First-principles data

Task: estimate the r2SCAN with HSE06's shift result for amorphous Zr59Al24Hf17 oxynitride with 15% N (remark: a learned potential made the glass).
Answer: calculated E_Tauc 4.049 eV and refractive index at 633 nm 2.194

Task: estimate the r2SCAN with HSE06's shift result for glassy Ta2O5/ZrO2-doped HfO2 (14.9 mol% Ta2O5 and 6.9 mol% ZrO2) (remark: a learned potential made the glass).
Answer: calculated E_Tauc 4.871 eV and refractive index at 633 nm 2.118